formula; symmetry; case; theory; remark; result; measured
orthorhombic Au1 Cu1 Ni1 Sn1; No. 31; +1% uniaxial deformation along [001]; PBEsol; -; density of states N(E) averaged over approximately EF ± 0.2 eV 0.458 states/eV per atom; -
tetragonal Nb1 O6 Sr2 Ti1; No. 123; under +1.5% shear between [110] and [001]; PBEsol; -; "density of states N(E) averaged over approximately EF ± 0.2 eV 0.208 states/eV per atom; E(ε) − E(0) 0.757 meV/atom; shearing stress (τ) 1.303 GPa"; -
cubic Ag1 Cu2 In1; No. 216; -; r2SCAN+rVV10; -; "density of states N(E) averaged over approximately EF ± 0.2 eV 0.258 states/eV per atom; mean Fermi velocity ⟨vF⟩ 13.37 10⁵ m/s"; -
rhombohedral Cd1 N2 Sn1; No. 160; keeping the ZnSnN₂ lattice; LDA; -; density of states N(E) averaged over approximately EF ± 0.2 eV 0.135 states/eV per atom; -
Bi2RuFeO6; R3; -1.5% biaxial strain in the (0001) plane, other dimensions held; PBEsol; doubtful; "density of states N(E) averaged over approximately EF ± 0.2 eV 0.658 states/eV per atom; DOS spin polarization near EF 20.03 %"; -
tetragonal Cr1 Mo1 O6; No. 123; keeping the WMoO₆ lattice; PBEsol; -; "density of states N(E) averaged over approximately EF ± 0.2 eV 0.465 states/eV per atom; DOS spin polarization near EF -40.55 %; maximum atom-resolved spin moment 0.244 μB"; -
cubic Pd1 Sc1 Sn1; No. 216; -; LDA; -; "density of states N(E) averaged over approximately EF ± 0.2 eV 0.946 states/eV per atom; mean Fermi velocity ⟨vF⟩ 3.286 10⁵ m/s; arithmetic mean of the Voigt and Reuss shear moduli 36.10 GPa; polycrystalline Young's modulus (Hill) 97.91 GPa; single-crystal elastic constant C11 167.0 GPa; single-crystal elastic constant C12 86.77 GPa"; -
monoclinic Cr1 Fe4; No. 12; +1.2% uniaxial deformation along [001]; PBEsol; doubtful; "density of states N(E) averaged over approximately EF ± 0.2 eV 0.854 states/eV per atom; DOS spin polarization near EF 28.16 %; maximum atom-resolved spin moment 2.251 μB; E(ε) − E(0) 1.594 meV/atom; stress along the uniaxial loading direction (positive for tension) 4.033 GPa"; -
rhombohedral Cd2 Se1 Te1; No. 166; -; PBE; -; "density of states N(E) averaged over approximately EF ± 0.2 eV 0.322 states/eV per atom; mean Fermi velocity ⟨vF⟩ 4.353 10⁵ m/s"; -
monoclinic Ni1 Pd1 Si2; No. 11; -; PBE; -; density of states N(E) averaged over approximately EF ± 0.2 eV 0.328 states/eV per atom; -
hexagonal Mo1 S4 Zr1; No. 187; +1.6% uniaxial deformation along [0001]; PW91; doubtful; density of states N(E) averaged over approximately EF ± 0.2 eV 0.153 states/eV per atom; -
rock-salt TiN; Fm-3m; -; PBE; -; "density of states N(E) averaged over approximately EF ± 0.2 eV 0.423 states/eV per atom; mean Fermi velocity ⟨vF⟩ 7.047 10⁵ m/s; arithmetic mean of the Voigt and Reuss shear moduli 183.0 GPa; polycrystalline Young's modulus (Hill) 449.5 GPa; single-crystal elastic constant C11 567.7 GPa; single-crystal elastic constant C12 130.1 GPa"; shear modulus = 173 GPa (Brillouin scattering), Young's modulus = 440 GPa, C11 = 625 GPa (cubic), C12 = 165 GPa (cubic)